DFT results

When NaCrVSe4 (Pm) is calculated with r²SCAN shifted to the HSE06 gap, the calculated absorption onset relative to the band gap is 0.38 eV, the direct optical absorption onset E_onset at 10 μm⁻¹ is 1.02 eV, the absorption coefficient at 589 nm from direct transitions is 20 per μm and the ideal solar cell efficiency η (thickness L = 0.5 μm, direct absorption) is 14.2 %.